Pd diffusion in bulk hcp Ru by RPBE (remark: the same calculation in r2SCAN missed its lab check) → migration barrier of the pair of substitutional Pd and a vacancy on Ru sites 2.19 eV